Computed values

Within PBEsol, Mg4Cd2TeSe5 (P1) is found to have a calculated bandgap energy of 1.73 eV.